Simulation summary

C (space group Fd-3m), S on C's site, charge -1, spin 1/2, about C2v symmetry, nucleus: C with 4 C at 1.54 to 1.55 Å, 4.57 Å from the atom with the most spin, mean of 2 alike
functional: DFT-HSE06
remark: probably depends on the cell's size
smallest-magnitude principal value of the ¹³C hyperfine tensor: 15.3 MHz
middle principal component of the carbon-13 HFC tensor (ordered by magnitude): 15.6 MHz
largest-magnitude principal value of the ¹³C hyperfine tensor: 15.8 MHz
core polarisation term of the ¹³C isotropic HFCC: 0.37 MHz

4H-SiC (space group P6₃mc, #186), Mg–Mg complex (Mg_Si–Mg_Si), 4H polytype, charge -1, spin 3/2, on the hexagonal site of Si and the quasi-cubic site of Si, about C1 symmetry, nucleus: C with 3 Si at 1.82 to 1.84 Å and 1 Mg at 2.09 Å, 3.24 Å from the atom with the most spin
functional: DFT-HSE06
smallest-magnitude principal value of the ¹³C hyperfine tensor: 4.71 MHz
middle principal component of the carbon-13 HFC tensor (ordered by magnitude): 5.83 MHz
largest-magnitude principal value of the ¹³C hyperfine tensor: 16.3 MHz
core polarisation term of the ¹³C isotropic HFCC: -4.58 MHz